Compound  System  Theory  Remark  Result
a free-standing (001) film of 6 cation layers cut from monoclinic (P21/c) HfO2  2×1 cell, bare, doped with 1 La for Hf and 1 interstitial H per 53 Å² cell, dopants in the outermost cation layer  LDA on r2SCAN+rVV10 geometries  the same calculation in r2SCAN+rVV10 missed its lab check  segregation energy, E(La at site) − E(La at slab centre) -3.477 eV per La
OH-terminated amorphous InGaZnO4 (6.9 OH nm⁻²)  surface O atom (bonded to 2 H and In; donating an H bond to O; 0.2 Å above the adsorbate-free surface's top heavy atom) beside intact adsorbed SiHCl3, adsorbed at an areal density of 0.86/nm²  r2SCAN+rVV10  one small patch, and a learned potential made the glass; the surface is metastable, as it has a lower form; at best metastable, as a reacted form is lower; a bond of the surface opens  length of the shortest oxygen–hydrogen bond 0.97 Å; largest bonded O–H distance 1.00 Å; bond distance R(O–In) 2.23 Å; H-to-acceptor separation in the H bond donated to oxygen 1.71 Å
bare monoclinic-phase HfO2 (-111) substrate  surface O atom (bonded to 3 Hf, and to Mo of the adsorbate; 0.3 Å below the adsorbate-free surface's top heavy atom) beside intact adsorbed MoF6, adsorbed at an areal density of 0.76/nm²  r2SCAN on r2SCAN+rVV10 geometries  at best metastable, as a reacted form is lower  Q_Bader of O (ground state) -1.10 e
gas-phase dissociative ionization e⁻ + GePhCl3 → GePhCl2 + Cl⁺ + 2 e⁻  -  B2GP-PLYP-D3(BJ)//ωB97X-D3(BJ)  not checked against measurements  0 K thermochemical threshold energy 16.85 eV